Calculated properties

formula  case  functional  remark  log10 of the uptake rate on TiN(100) over that on SiO₂ at 250 °C
bare TiN(100) vs. amorphous SiO₂ (4.1 OH nm⁻²)  initial uptake of MoCl5 after the inhibitor trimethoxy(phenyl)silane (100 Pa; a full layer wherever it stays), precursor pressure at the surface 10 Pa  transition-state theory on optB88-vdW//r2SCAN+rVV10 (no better than guessing on published processes)  r2SCAN+rVV10 missed its lab check on sticking probabilities; first steps on ideal surfaces, not a film's selectivity; one patch of a glass that a learned potential made; the slab has a lower form; this approach missed its lab check on selectivity  5.6